Computed values

| Formula | Space group | Case | Theory | Remark | Substitutional energy [eV] |
|---|---|---|---|---|---|
| Al₂CO | I4̄2d | O-site N (N_{O}), 1-in-8 replacement | HSE06 | doubtful: it includes the strain energy of another functional's geometry | 4.45 |
| Ni₄TiP₂ | P4₂/mnm | P-site Te (Te_{P}), 1-in-8 replacement | GGA-PBEsol | - | 2.61 |
| NiSc₂La | P4/mmm | Ni-site Co (Co_{Ni}), 1-in-8 replacement | AM05 | doubtful: it includes the strain energy of another functional's geometry | 0.23 |
| V₄Ba₃O₁₃ | C2/c | O-site H (H_{O}) (site 1 of 7), 1-in-26 replacement | HSE06 | - | 4.81 |
| Al8P3As2Sb3 | Cm | Si substituting for As (site 1 of 2), 1 in 4 | GGA-PBEsol | - | 1.63 |
| GaPd₂La | R3̄m | Ga-site In (In_{Ga}), 1-in-8 replacement | HSE06 | - | 0.26 |
| Al₃In₃As₄Sb₂ | P2 | In-site Cd (Cd_{In}) (next to 2 As and 2 Sb), 1-in-6 replacement | WC | doubtful: it includes the strain energy of another functional's geometry | 0.63 |
| antiperovskite SnBa₃O | - | O-site S (S_{O}), 1-in-8 replacement | MACE-MPA-0 (machine-learned potential) | - | 2.55 |
| chalcopyrite ZnGeP2 | I-42d | As substituting for Zn, 1 in 8 | r2SCAN+rVV10 | - | 3.45 |
| Ti5CuSb3 | P63/mcm | Pb substituting for Sb, 1 in 12 | r2SCAN+SOC | doubtful: it includes the strain energy of another functional's geometry | 1.13 |
| Zr₃S₅Se | P1 | Se-site I (I_{Se}), 1-in-4 replacement | r2SCAN+D3(BJ) | doubtful | 0.25 |
| Gd6FeBi2 | P-62m | Sn substituting for Bi, 1 in 6 | MACE-MPA-0 (machine-learned potential) | - | 0.14 |